Calculated properties

Calculations on Al2 Mg1 [I4_1/amd, no. 141] (at a (001) biaxial strain of +1.5%) with WC yield an average DOS within approximately ±0.4 eV of the Fermi level of 0.409 states/eV per atom.
Calculations on the point defect Ga_Al in Al2 Cu1 Ru1 [P4/mmm, no. 123] (substitution level 1/16) with DFT-PBEsol yield an average DOS within approximately ±0.4 eV of the Fermi level of 0.303 states/eV per atom.
Calculations on In substituting for Ge (next to 1 Ge, 4 Mo, 1 Nb and 4 Si) in NbMoGe2Si2 [Pm] (25% In) with AM05 yield an average DOS within approximately ±0.4 eV of the Fermi level of 0.500 states/eV per atom.
With r2SCAN+rVV10, we obtain for Cu3 In2 Pd3 [Pmm2, no. 25] an average DOS within approximately ±0.4 eV of the Fermi level of 0.316 states/eV per atom.